Calculated properties

The etch step (*C)3Si• + CHF3(g) → (*C)3SiF + CHF2(g) (the dangling bond taking F from CHF3) on H-terminated 4H-SiC(0001) (one H per surface Si atom) (simulation cell of 0.98 nm²) was studied in HSE06-D3(BJ)//r2SCAN+rVV10 with a ωB97M-V cluster correction (remark: not checked against measurements; on the hexagonally stacked one of this polytype's two terraces), where its adsorption energy before reaction (negative if bound) equals -0.12 eV, its reaction energy (from the separated reactants to the separated products) equals -1.26 eV, its reaction energy (from the separated reactants to the adsorbed products, before desorption) equals -1.40 eV and its desorption energy of the gaseous product equals 0.14 eV. Gadolinium replacing molybdenum (Gd_Mo) in 2H-MoS2 was studied in DD-RSH-CAM + a hydrogenic model with r2SCAN's band mass (remark: not converged with the cell's size; this method missed its lab check; 4f levels left out), where its transition level above valence band (0/-1) equals 0.09 eV and its transition level below conduction band (0/-1) equals 1.29 eV. Within PBE0-D3(BJ)/SMD//B3LYP-D4, the aqueous oxidation of the Ge-Si bond of Ge(OH)3-SiH3 (a cluster model of SiGe) by peracetic acid with HF (3 further explicit waters, etchant at 1 mol/L, its parts already together, multistep oxidation) (remark: this method missed its lab check; in ωB97M-V/SMD it lies below a neighboring minimum, so is no barrier from that side) is found to have a Gibbs energy of the third transition state relative to the separated reactants (H transfer, 25 °C) of 37.6 kJ/mol and a Gibbs energy of the sixth transition state relative to the separated reactants (H transfer, 25 °C) of -1.8 kJ/mol. Within ωB97M-V//ωB97X-D3(BJ), the gas-phase ligand exchange Co(CH2CHCH2)(CO)3 + Al(C2H5)3 → Co(C2H5)(CO)3 + Al(CH2CHCH2)(C2H5)2 (remark: not checked against measurements; a lower saddle may exist) is found to have a transition-state enthalpy at 298 K (relative to the separated reactants, singlet path, step 2 of 2) of 46.1 kJ/mol. Within PBEsol (partly with r2SCAN force constants) + T-matrix and Boltzmann transport, interstitial Ni in zinc-blende InP (F-43m) (charge +1, 1 unpaired electron, no free-carrier scattering, 1e20 defects/cm³) (remark: the same calculation in r2SCAN missed its lab check on dopants that give free carriers; the defect's scattering is probably a little low; leaves out scattering by the defect's spin or reorientation; from a small supercell, whose images affect the defect strongly; sensitive to a small gap between the defect's levels) is found to have a lattice thermal conductivity at 300 K (free paths limited by boundaries to 20 nm) of 3.31 W/(m K), a lattice thermal conductivity at 300 K (free paths limited by boundaries to 100 nm) of 6.51 W/(m K) and a lattice thermal conductivity at 300 K (free paths limited by boundaries to 1000 nm) of 11.9 W/(m K). Within HSE06-D3(BJ)//r2SCAN+rVV10 with a ωB97M-V cluster correction, the reaction O-VCl3* + H2O → O-VCl2(OH)* + HCl (co-reactant's ligand exchange; following O-H* + VCl4 → O-VCl3* + HCl; the grafted V is bonded to one O and one OH of the surface) on hydroxylated (101) surface of α-cristobalite SiO2, 4.9 OH nm⁻², all single silanols (A = 1.63 nm² per surface cell) (remark: not checked against measurements) is found to have an adsorption energy before reaction (negative if bound) of -1.03 eV, a reaction energy (from the separated reactants to the separated products) of 0.11 eV, a reaction energy (from the separated reactants to the adsorbed products, before desorption) of -0.32 eV and a desorption energy of the gaseous product of 0.43 eV. Sn-substituted Pca2₁ Hf0.5Zr0.5O2, 6.25% of cation sites (εxx = εyy = 0% referred to the polar phase's (111) plane, this phase's own lowest-energy orientation, one SQS realization, Hf15Zr15Sn2O64) was studied in r2SCAN+rVV10, where its effective coordination number of O equals 3.4 and its mean bond length of O equals 2.136 Å. Within HSE06 on r2SCAN geometries, F-43m 3C-SiC with S impurities filling 3.12% of the Si sites (N_S = 1.5×10²¹ cm⁻³) (regular array of uncharged dopant atoms, r2SCAN-optimized cell of the undoped host, site point group 3m, spin-orbit effects omitted) (remark: not checked against measurements) is found to have a shift of the valence band edge on doping (aligned at the host's cores) of -0.011 eV, a spectral weight kept by the valence band edge of 91 %, a share of the valence band edge on S of 2.6 %, a shift of the conduction band edge on doping (aligned at the host's cores) of 0.120 eV, a spectral weight kept by the conduction band edge of 79 % and a share of the conduction band edge on S of 6.0 %. a shorted capacitor of polar (Pca21) Hf0.5Zr0.5O2 (001) between Mo(110) electrodes (8 cation planes thick, ordered alloy, bcc Mo strained to fit the film, abrupt single-domain model, polarization counted from cubic fluorite, with W in place of the metal of the electrode's first plane at its top interface, at the bottom electrode) was studied in PBEsol with a finer k-mesh on r2SCAN+rVV10 geometries (remark: the same calculation in r2SCAN+rVV10 missed its lab check; includes any change in the interface's bonding), where its change in the electron barrier on polarization switching (pointing away from the electrode minus toward it) equals -0.04 eV. Within BEEF-vdW on rev-vdW-DF2 geometries, an ordered monolayer of the carboxylic acid C12H24O3 (R-COOH → RCOO* + ½ H2, R = 11-hydroxyundecyl) on bare TiN(100) surface (coverage 3.2 molecules nm⁻², 2 per surface cell) (remark: this kind of calculation missed its lab check; such changes were mostly too negative) is found to have a change in work function on coating of 0.06 eV. Within PBE0-D3(BJ)/SMD//B3LYP-D4, the aqueous-phase H2O2/HF oxidation of the Si–Si bond in a SiH2(OH)-SiH3 cluster representing silicon (3 additional explicit water molecules, 1 M preassociated etchant, stepwise oxidation) (remark: this method missed its lab check) is found to have a Gibbs energy barrier at 25 °C (largest rise from the reactants or any minimum reached first) of 83.8 kJ/mol and a log10 of the Eyring rate per bond in s⁻¹ (25 °C, 1 mol/L of preassociated etchant) of -1.9. Within r2SCAN+rVV10, an S atom (bonded to 2 H, and to Hf of the surface) of intact adsorbed H2S on fluorinated (-111) surface of monoclinic HfO2 with 18.3 F atoms per nm² (at a coverage of 0.76/nm²) (remark: the surface is metastable, as it has a lower form; a bond of the surface opens) is found to have a shortest bond length S-H of 1.34 Å, a longest bond length S-H of 1.35 Å, a bond length S-Hf (to the surface) of 2.94 Å and a height above the adsorbate-free surface's top heavy atom of 0.7 Å. Within DFT (r2SCAN), manganese replacing silicon (Mn_Si) in orthorhombic TiSi2 (Cmcm) (most favorable crystallographically distinct site) is found to have a Bader charge of Mn of 0.28 e, a magnetic moment of Mn of 3.43 μB, a relaxation volume of 1.7 Å³, a shortest Mn-Si distance of 2.49 Å and a shortest Mn-Ti distance of 2.72 Å. An In atom (bonded to 6 O; 3.68 Å from the defect) at an O vacancy holding two H (charge 0; as two H on metals; the missing O was bonded to 2 In and 2 Zn; nearest metals Zn at 2.0 Å, In at 2.1 Å, Zn at 2.5 Å, In at 2.7 Å and In at 3.4 Å) in amorphous In-Zn mixed oxide with a molar In-to-Zn ratio of 1:1 was studied in LAK on r2SCAN geometries (remark: such values missed their lab check, which had only other elements; a learned potential made the glass; the structure isn't a minimum in HSE06; the sign means little, as η is near 1), where its quadrupole coupling C_Q of ¹¹⁵In equals -36 MHz. Within harmonic transition-state theory on rev-vdW-DF2, the H-elimination step cyclo[CCCHCHCHCH]* → cyclo[CCCCHCHCH]* + H* on a Ti5Si3(0001) slab with Si/Ti termination (remark: this method missed its lab check on barriers; the program warned about an electronic state) is found to have a log10 of the forward rate constant in s⁻¹ (200 °C) of 1.5, a log10 of the forward rate constant in s⁻¹ (300 °C) of 3.4, a log10 of the forward rate constant in s⁻¹ (400 °C) of 4.8 and a log10 of the backward rate constant in s⁻¹ (300 °C, per site at unit coverages) of -4.2. Within PBE0-D3(BJ)/SMD//B3LYP-D4, the Ge–Ge bond-breaking reaction of NH4⁺/HF2⁻ with Ge(OH)3-GeH3, a cluster model for germanium, in water (3 more explicit waters, c(etchant) = 1 mol/L, etchant preassembled, direct reaction with no adduct, alternative to the lowest route found) (remark: this method missed its lab check; ωB97M-V's barriers for Ge and SiGe are far above those from measured etch rates) is found to have a Gibbs energy barrier at 25 °C (largest rise from the reactants or any minimum reached first) of 146.2 kJ/mol. A random distribution of Ge on the Ta sublattice of cubic Ta (Im-3m) (concentration of 12.0 per 100 host sites) was studied in DFT-PBEsol, where its root-mean-square displacement of the atoms from their lattice sites equals 0.11 Å and its largest principal strain against the perfect crystal at equal volume (in any cell, uncertain by up to 2 points) equals 0.6 %. the reaction CoCp(CO)2* → CoCp(CO)* + CO* on Co/Si-terminated CoSi(100) precovered with 6.4 Cl per nm² (in-plane cell area 1.56 nm²) was studied in optB88-vdW//rev-vdW-DF2 (remark: the same calculation in rev-vdW-DF2 missed its lab check on clean surfaces' barriers; the barrier may be too high, as the path starts above the reactants' lowest state), where its energy of the transition state less that on the clean surface, both relative to the gas equals 1.53 eV. Within DFT (r2SCAN), a Ga atom (bonded to 5 O at 1.86 to 2.12 Å) in amorphous In-Ga-Zn oxide (In:Ga:Zn = 2:3:1) (defect-free, quenched sample 8) (remark: such values missed their lab check; a learned potential made the glass) is found to have a quadrupole coupling C_Q of ⁷¹Ga of 22.2 MHz and a field-gradient asymmetry η of 0.78. A Cl atom (bonded to 3 W of the surface) of reacted SiH3Cl (split into SiH3 (on W) and Cl (on W)) on clean W(110) (at a coverage of 0.88/nm²) was studied in r2SCAN on r2SCAN+rVV10 geometries (remark: other products may be lower), where its Bader charge of Cl (ground state) equals -0.63 e, its Bader charge of Cl (with the core hole, counting its charge) equals -0.13 e and its adsorbate's gain of Bader electrons with the core hole (which overstates the charge transfer) equals 0.56. Within r2SCAN molecular dynamics, one impact of a neutral 25 eV Xe atom on clean Cu(111) (θi = 0° from the normal, aim point 0.1 Å off the topmost Cu, impact parameter b = 0.10 Å (top Cu) and 1.36 Å (Cu, 2.1 Å deep), T_slab = 0 K, depth = 0 at the topmost host atom, positive downward) (remark: one trajectory, not a mean) is found to have a kinetic energy of the projectile (at 1.3 fs) of 25.04 eV, a kinetic energy of the projectile (at 11.6 fs) of 25.04 eV, a kinetic energy of the projectile (at 22.3 fs) of 25.01 eV, a kinetic energy of the projectile (at 33 fs) of 24.40 eV, a kinetic energy of the projectile (at 44.2 fs) of 18.84 eV and a kinetic energy of the projectile (at 49.4 fs) of 11.74 eV. Al- and V-codoped o-HfO2 (Pca2₁), Al at 3.12% and V at 3.12% of the cation sublattice (zero stress, single Hf30AlVO64 SQS, homogeneous polarization switching via Pbcm, O ions crossing the cation planes) was studied in DFT (r2SCAN) (remark: not checked against measurements), where its switching barrier equals 171.5 meV per formula unit, its energy of the reversed state relative to the start, with the dopants left in place equals -3.5 meV per formula unit and its spontaneous polarization (half the charge switched along c) equals 77.0 μC/cm². An O atom (bonded to 4 In; 2.84 Å from the defect) at an O vacancy with one H 2.5 Å away (charge -1; as H on metal; the missing O was bonded to 1 In and 2 Zn; the metals nearest to the vacant site are Zn at 1.2 Å, In at 1.9 Å, Zn at 2.8 Å, Ga at 3.1 Å and Ga at 3.4 Å) in InGaZnO4 (amorphous, low density, 5.24 g/cm³) was studied in DFT (r2SCAN) (remark: such values missed their lab check; a learned potential made the glass; metals trap two of the electrons, and in HSE06 such forms are almost never as stable as charge +1), where its quadrupole coupling C_Q of ¹⁷O equals 2.29 MHz and its field-gradient asymmetry η equals 0.29. Within r2SCAN molecular dynamics, one impact of a neutral 50 eV Ar atom on pristine MgO(100) (incident along the normal, on a line that passes 1.09 Å from O at the top and 1.11 Å from Mg at the top, slab at 0 K) (remark: not checked against measurements; one trajectory, not a mean) is found to have an exit angle of the reflected Ar (from the normal) of 5 degrees and a scattering angle of the reflected Ar (from its incident direction) of 175 degrees. Within DFT (r2SCAN), cubic BAs (F-43m) (uniaxial deformation normal to the (100) planes, Poisson effect suppressed) is found to have a volume change (at 18% tensile strain) of 18.0 %, a volume change (at 21% tensile strain) of 21.0 %, a volume change (at 24% tensile strain) of 24.0 %, a volume change (at 27% tensile strain) of 27.0 %, a volume change (at 30% tensile strain) of 30.0 % and a volume change (at 33% tensile strain) of 33.0 %. Within ωB97M-V//ωB97X-D3(BJ), gaseous Pd(OH)(dmap) (name: (1-dimethylamino-2-propoxo)(hydroxo)palladium) is found to have a change in the anion's energy on relaxing from the neutral's geometry of -0.60 eV. Within harmonic transition-state theory on optB88-vdW//rev-vdW-DF2, the fragmentation of surface-bound Mo(NH3)(CO)4 into surface-bound Mo(CO)4 and NH3 on the (001) face of beta-Mo2N terminated by molybdenum and nitrogen (remark: the same calculation in rev-vdW-DF2 missed its lab check on barriers; only an estimate, as no saddle converged) is found to have a log10 of the forward rate constant in s⁻¹ (200 °C) of 6.9, a log10 of the forward rate constant in s⁻¹ (300 °C) of 8.0 and a log10 of the forward rate constant in s⁻¹ (400 °C) of 8.7. gaseous PH2(NEtMe) (name: (ethylmethylamino)phosphine) was studied in binary-encounter-Bethe (BEB) theory on Hartree-Fock orbitals with an ωB97M-V threshold (remark: this method missed its lab check), where its peak total electron-impact ionization cross section equals 14.5 Å². Within PBEsol + harmonic transition-state theory on rescaled r2SCAN geometries and vibrations, Br_i migration in cubic IrAl (Pm-3m) (Br2 pressure of 1 bar, dilute limit assumed, compound phases excluded) (remark: not checked against measurements; the real crystal is probably full of vacancies, unlike this ideal one; the small cell strains the interstitial, raising its energy; the small cell strains the saddle, raising its energy) is found to have a log10 of the permeability in atoms/(m s) (100 °C) of -133.7, a log10 of the permeability in atoms/(m s) (400 °C) of -66.4 and a log10 of the permeability in atoms/(m s) (800 °C) of -35.2. Sb migration by the vacancy mechanism in OsAl (Pm-3m) (on Al's site, paired with a vacancy of Al) was studied in PBEsol on r2SCAN geometries (remark: not checked against measurements; in the lowest pair an atom of Os has filled the Al vacancy and left its own site empty), where its solute-vacancy binding energy (positive if they attract) equals 0.42 eV. Within DFT (r2SCAN), Mo migration by the vacancy mechanism in Mo3Si (Pm-3n) (self-diffusion, rich limits set by the pure elements or spontaneous vacancies, ignoring other compounds) (remark: this method missed its lab check; an upper bound; diffusion in real samples may be far faster) is found to have an activation energy of diffusion with equilibrium vacancies (Mo-rich) of 5.49 eV and an activation energy of diffusion with equilibrium vacancies (Si-rich) of 5.05 eV. Within CCSD(T)//ωB97X-D3(BJ), the gas-phase dissociative ionization e⁻ + SeCl(NHtBu) → SeCl + NHtBu⁺ (rearranged) + 2 e⁻ (remark: not checked against measurements) is found to have a thermochemical threshold energy at 0 K of 7.62 eV.